Computed values

scalar-relativistic Hartree-Fock predicts that an isolated pair of neutral Na and Se atoms (lowest electronic state found, classical scattering by the repulsive part of the potential, by centre-of-mass energy) (remark: not checked against measurements) has a momentum transfer cross-section σmt at a collision energy of 100 eV of 2.99 Å², a momentum transfer cross-section σmt at a collision energy of 300 eV of 1.75 Å², a momentum transfer cross-section σmt at a collision energy of 1000 eV of 0.862 Å² and a momentum transfer cross-section σmt at a collision energy of 3000 eV of 0.390 Å².

harmonic transition-state theory on rev-vdW-DF2 predicts that the reaction Mo(CH2CHCH2)Cp(CO)2* → Mo(CH2CHCH)Cp(CO)2* + H* on Mo(110) precovered with 2.9 CH2CHCH2 per nm² (A = 1.75 nm²) (remark: this method missed its lab check on clean surfaces' barriers; the layer rearranges into a higher form than its reference, and a lower one may exist; the search may have missed a lower arrangement of the layer; only an estimate, as no saddle converged; may be too fast, as any rise to the separated fragments isn't counted) has a log10(sr) at 300 °C, with sr the reactive sticking coefficient without blocking by the layer of 0.0.